At the RPBE level, a (114)-oriented orthorhombic Ag4La3Si4 surface [Immm, orthorhombic] (remark: on (114), O next to La, H to La and Si) shows a RPBE energy barrier for H2O dissociation from the molecularly adsorbed state of 0.38 eV and a DFT-RPBE transition state energy for dissociative chemisorption of H2O of -0.18 eV.